Computed values

When diffusion of the Si vacancy in bulk C54 TiSi2 is calculated with DFT-PBEsol (remark: the same calculation in r2SCAN missed its lab check), the E_m is 0.48 eV. We ran DFT-PBEsol on Al on Ni's site paired with one Ni vacancy in NiAl in #221 (remark: the same calculation in r2SCAN missed its lab check on diffusion in compounds) and found that its migration energy is 2.28 eV and its activation energy for diffusion (formation + migration), stoichiometric crystal at 300 °C is 5.00 eV. When the Zr vacancy on Al-terminated L12 Al3Zr(110) (ideal bulk truncation, energetically most favorable termination) is calculated with RPBE (remark: the same calculation in r2SCAN missed its lab check on pure metals' adatoms; a lower path may exist), the migration barrier parallel to [001] is 2.55 eV and the sum of formation and migration energies for diffusion along [001], stoichiometric composition at 300 °C is 3.82 eV. When diffusion of the Al vacancy along the coincidence interface of Al3Sc(111) with O-terminated α-quartz SiO2(0001) (3:4 coincidence cell, rotation angle 30°, SiO₂ strained by 1.7% and 1.7%) is calculated with RPBE (remark: the same calculation in r2SCAN missed its lab check; an idealized interface; a lower structure may exist), the E_m along [101̄] is 1.70 eV, the E_m along [1̄21̄] is 1.70 eV, the migration barrier along the easiest direction, referenced to bulk is 0.79 eV and the migration barrier in the easiest direction minus the bulk's, plus the segregation energy is -0.91 eV. When N hopping between interstitial positions in body-centered cubic Nb (path: the lowest for long-range travel) is calculated with DFT-PBEsol (remark: an unconfirmed saddle), the migration energy is 1.48 eV. When the Nb atom adsorbed on the Al-terminated (110) surface of D0_22 Al₃Nb (ideal bulk truncation, energetically most favorable termination) is calculated with RPBE (remark: the same calculation in r2SCAN missed its lab check on pure metals' adatoms; its lowest form is Nb on Al's site plus Al adatom; uses lower magnetic states in which it wasn't relaxed), the migration barrier parallel to [1̄10] is 1.02 eV, the sum of formation and migration energies for diffusion along [1̄10], stoichiometric composition at 300 °C is 2.96 eV, the ΔE_mig (∥ [1̄10], relative to lowest metastable state on path) is 0.57 eV, the E_m (⊥ [1̄10]) is 1.43 eV, the diffusion activation energy Q = E_f + E_m across [1̄10], stoichiometric crystal at 300 °C is 3.37 eV and the migration energy perpendicular to [1̄10] referenced to the lowest metastable state on the path is 0.98 eV. When Ag hopping between interstitial positions in TiB₂ in #191 is calculated with optB86b-vdW on r2SCAN geometries (remark: not checked against measurements), the E_m in the (001) plane is 1.91 eV, the E_m (3D) is 2.55 eV, the energy of the true interstitial relative to the lowest-energy configuration, in which it occupies a host site is 1.45 eV and the interstitial migration energy E_m along a path that never takes a substitutional site is 0.45 eV. We ran optB86b-vdW on r2SCAN geometries on Cu hopping between interstitial positions in Zr in #194 (remark: not checked against measurements; a lower path may be missing; activation energies built on it missed their lab check) and found that its E_m (3D) is 0.23 eV.